With PET-MAD-S 1.6 (machine-learned potential), we obtain for Sn<sub>2</sub>Hf<sub>3</sub>Ca<sub>3</sub>C<sub>2</sub> (P-4m2, #115) a volume of 20.6 Å³ per atom.
Calculations on PdLi<sub>2</sub>H<sub>4</sub> (I4/mmm, #139) with HSE06@PBE yield a computed band gap of 2.36 eV.
Calculations on Ge2ZrTiO6 (Fm-3m) with rSCAN (remark: doubtful: it includes the strain energy of another functional's geometry) yield a formation energy of -2.18 eV per atom.
With DFT (r2SCAN), we obtain for NiCo<sub>3</sub>Fe (R3m, #160) a formation energy of -0.01 eV per atom.